First-principles data

Calculations on Rb2CuAl4Si2 in I4/mmm with r2SCAN+rVV10 yield a shear modulus G of 22 GPa and an E-modulus of 54 GPa.
Calculations on orthorhombic BaO4 in Immm, no. 71 with r2SCAN+rVV10 yield a volume per atom of 16 Å³/atom.
With DFT-HSE06, we obtain for orthorhombic CaF6Sr2 in Immm, no. 71 a theoretical minimum direct band gap of 9.23 eV.
Calculations on the (010) surface of orthorhombic Ba4OZn in Cmcm, no. 63 with DFT-r2SCAN yield an E_surf of 0.3 J/m^2.
Calculations on triclinic O8Si3Sr2 in P-1, no. 2 with DFT-HSE06 yield a theoretical energy gap of 6.0 eV.
With DFT-r2SCAN, we obtain for tetragonal GeMnSr in P4/nmm, no. 129 a D_calc of 4.94 g/cm^3, an energy relative to competing phases of -68 meV/atom and an E_coh of 3.54 eV atom⁻¹.
With DFT-r2SCAN, we obtain for monoclinic Nb2O19P3TaTi2 in P2/c, no. 13 a self-trapping energy of the electron polaron of 0.29 eV and an electron polaron level depth (E_CBM − ε_pol) of 0.74 eV.
Calculations on CsRb2VSe3S in Pnma with r2SCAN+rVV10 yield a theoretical minimum direct band gap of 1.67 eV.
Calculations on trigonal Ba6CuPd in P-31c, no. 163 with DFT-r2SCAN yield a formation energy of -0.2 eV atom⁻¹.
Calculations on orthorhombic AcAl2 in Imma, no. 74 with DFT-r2SCAN yield a D_calc of 5.93 g/cm^3, an energy relative to competing phases of 82 meV/atom, an E_coh of 3.96 eV atom⁻¹ and a DOS at the Fermi level of 0.47 per eV per atom.
Calculations on tetragonal CuNiZn2 in P4/mmm, no. 123 with DFT-r2SCAN yield a D_calc of 8.73 g/cm^3, an energy relative to competing phases of 9 meV/atom, an E_coh of 3.03 eV atom⁻¹ and a DOS at the Fermi level of 0.40 per eV per atom.
Calculations on LiNiAu6 in Pmmm with DFT-r2SCAN (remark: the magnetic order is undecided) yield a magnetization M of 0.0 μB per atom.
With HSE06+D3, we obtain for rhombohedral Al3CsSb2Te2 in R3m, no. 160 a formation energy of -0.3 eV atom⁻¹.
Calculations on Pt5Cu in Cmmm with DFT-r2SCAN yield a shear modulus G of 79 GPa and an E-modulus of 215 GPa.
With DFT-r2SCAN, we obtain for AgCu3I4 in Pmn21 a volume per atom of 29 Å³/atom.
With derived from HSE06, and from the study of doping limits (r2SCAN, against HSE06's band edges), we obtain for orthorhombic S3Sc2 in Fddd, no. 70 an energy difference between the n-type and p-type doping limits of 2.04 eV.
With DFT-r2SCAN, we obtain for hexagonal O9Rb2Si4 in P63/m, no. 176 a D_calc of 3.77 g/cm^3, an energy relative to competing phases of 6 meV/atom and an E_coh of 5.90 eV atom⁻¹. In experiments on O9Rb2Si4 (amorphous), the density is 2.862 g/cm³.
Calculations on VNi2Bi in P4/nmm with DFT-r2SCAN yield a D_calc of 9.36 g/cm^3, an energy relative to competing phases of 112 meV/atom, an E_coh of 4.12 eV atom⁻¹ and a DOS at the Fermi level of 0.60 per eV per atom.
Calculations on monoclinic CaGaO6SrTa in Pc, no. 7 with DFT-r2SCAN yield a magnetization M of 0.0 μB per atom.
With DFT-r2SCAN, we obtain for AlPO4 in I41/a a bulk modulus B of 62 GPa. When AlPO4 (berlinite, P3121) is measured, the bulk modulus is 36 GPa (single crystal, isothermal, K' assumed 4, diamond anvil cell XRD).
Calculations on ε-Cu3Sn in Cmcm with DFT-r2SCAN yield a D_calc of 9.15 g/cm^3, an energy relative to competing phases of 31 meV/atom, an E_coh of 3.71 eV atom⁻¹ and a DOS at the Fermi level of 0.26 per eV per atom. Experiment gives Cu3Sn (orthorhombic Cu3Ti type, Pmmn) a density of 8.9 g/cm³.
Calculations on Ba4As2Se in I-42d with DFT-r2SCAN yield a volume per atom of 36 Å³/atom.
Calculations on tetragonal AsLuO4 in I41/amd, no. 141 with DFT-HSE06 yield a theoretical energy gap of 6.0 eV.
With DFT-HSE06, we obtain for hexagonal AgLa3S7Sn in P63, no. 173 a theoretical energy gap of 3.0 eV.